amorphous germanium-tellurium-selenium (38 at.% Ge, 34 at.% Te and 28 at.% Se)
functional: r2SCAN+rVV10
remark: a learned potential made the glass
volumetric mass density: 4.988 g/cm³
E: 21.667 GPa
average number of nearest neighbors per atom: 2.713
average distance between bonded atoms: 2.534 Å
energy of formation from the elements: -0.054 eV/atom